Simulation summary

Formula; Space group; Method; ΔHf [eV atom⁻¹]
titanium monotelluride; #187; r2SCAN meta-GGA; -0.71